{"compound": "Hf4B2AsTe", "space_group": "Pmma", "method": "r2SCAN meta-GGA", "G [GPa]": 93, "E-modulus [GPa]": 229}
{"compound": "Zr2RuSb2", "space_group": "F-43m", "method": "r2SCAN meta-GGA", "G [GPa]": 50, "E-modulus [GPa]": 131}
{"compound": "Lu2O2(CN2)", "space_group": "P-3m1", "method": "r2SCAN meta-GGA", "G [GPa]": 29, "E-modulus [GPa]": 83}
{"compound": "Tl2CeO3", "space_group": "C2/m", "method": "r2SCAN meta-GGA", "G [GPa]": 19, "E-modulus [GPa]": 53}
{"compound": "CaMgMo6Se8", "space_group": "P-1", "method": "r2SCAN meta-GGA", "G [GPa]": 33, "E-modulus [GPa]": 83}
{"compound": "Sr21Sm2O24", "space_group": "P2/m", "method": "r2SCAN meta-GGA", "G [GPa]": 57, "E-modulus [GPa]": 142}
{"compound": "ScHf2IrGe2", "space_group": "Cmcm", "method": "r2SCAN meta-GGA", "G [GPa]": 58, "E-modulus [GPa]": 152}
{"compound": "Tl2OsO6", "space_group": "P42/mnm", "method": "r2SCAN meta-GGA", "G [GPa]": 39, "E-modulus [GPa]": 107}
{"compound": "InAl3As4", "space_group": "Pmn21", "method": "r2SCAN meta-GGA", "G [GPa]": 39, "E-modulus [GPa]": 100}
{"compound": "bilayer ruthenate Ca3Ru2O7", "method": "r2SCAN+rVV10", "G [GPa]": 65, "E-modulus [GPa]": 173}
{"compound": "Cu3MoAsSe3", "space_group": "Cmc21", "method": "r2SCAN meta-GGA", "G [GPa]": 26, "E-modulus [GPa]": 66}
{"compound": "2H-TaSe2", "space_group": "P63/mmc", "method": "r2SCAN meta-GGA", "G [GPa]": 22, "E-modulus [GPa]": 53}
{"compound": "Na3Fe2Co10As36", "space_group": "P-3", "method": "r2SCAN meta-GGA", "G [GPa]": 92, "E-modulus [GPa]": 220}
{"compound": "Cu2BeGeS4", "space_group": "I-4", "method": "r2SCAN meta-GGA", "G [GPa]": 45, "E-modulus [GPa]": 117}
{"compound": "Ni3RhTe2", "space_group": "P4mm", "method": "r2SCAN meta-GGA", "G [GPa]": 18, "E-modulus [GPa]": 53}
{"compound": "BiW2S4Cl2F", "space_group": "P1", "method": "r2SCAN meta-GGA", "G [GPa]": 13, "E-modulus [GPa]": 33}
{"compound": "RbLaSi2Te2O12", "space_group": "P312", "method": "r2SCAN+rVV10", "G [GPa]": 46, "E-modulus [GPa]": 118}
{"compound": "La2CoCuGe2N2", "space_group": "P-4m2", "method": "GGA-PBEsol", "G [GPa]": 64, "E-modulus [GPa]": 167}
{"compound": "Ba3MgGe2O8", "space_group": "P-3", "method": "r2SCAN meta-GGA", "G [GPa]": 51, "E-modulus [GPa]": 130}
{"compound": "alpha-Na3SbS4", "method": "r2SCAN meta-GGA", "G [GPa]": 9, "E-modulus [GPa]": 25}
{"compound": "V2SiO4", "space_group": "Fd-3m", "method": "r2SCAN+U", "G [GPa]": 109, "E-modulus [GPa]": 277}
{"compound": "La4CuGaAs2F2", "space_group": "P63/mmc", "method": "r2SCAN meta-GGA", "G [GPa]": 36, "E-modulus [GPa]": 92}
{"compound": "NaCaNd3GeS4", "space_group": "Cm", "method": "r2SCAN meta-GGA", "G [GPa]": 40, "E-modulus [GPa]": 99}
{"compound": "Mg3Al2Ge3As8", "space_group": "I-43m", "method": "GGA-PBEsol", "G [GPa]": 24, "E-modulus [GPa]": 64}
{"compound": "FeCo2Al4", "space_group": "I4/mmm", "method": "r2SCAN meta-GGA", "G [GPa]": 102, "E-modulus [GPa]": 244}
{"compound": "Rb4AsBr3", "space_group": "P21", "method": "r2SCAN+rVV10", "G [GPa]": 6, "E-modulus [GPa]": 15}
{"compound": "Mo63Rh9Al8", "space_group": "P4/mmm", "method": "r2SCAN meta-GGA", "G [GPa]": 117, "E-modulus [GPa]": 305}
{"compound": "K2TiO3", "space_group": "Cmcm", "method": "r2SCAN+rVV10", "G [GPa]": 30, "E-modulus [GPa]": 77}
{"compound": "PbRh4O8", "space_group": "R-3m", "method": "r2SCAN meta-GGA", "G [GPa]": 44, "E-modulus [GPa]": 114}
{"compound": "Cr6Sb8O25", "space_group": "P-1", "method": "r2SCAN+U", "G [GPa]": 66, "E-modulus [GPa]": 166}
{"compound": "Th7Co4Si9", "space_group": "P-6", "method": "r2SCAN meta-GGA", "G [GPa]": 62, "E-modulus [GPa]": 155}
{"compound": "Mn2AlN3", "space_group": "P-3m1", "method": "r2SCAN+rVV10", "G [GPa]": 151, "E-modulus [GPa]": 373}